Formula; Symmetry; System; Method; Result
KInSe2; I-42d; -; DFT-r2SCAN; m_h* (harmonic average over directions) 0.637 m_0
InAl7As7P; Cm; -3% biaxial strain in the (100) plane; DFT-r2SCAN; "m_h* (harmonic average over directions) 0.313 m_0; ΔE vs. the undeformed cell 23.33 meV atom⁻¹; ⟨σ_∥⟩ (tension positive) -5.579 GPa"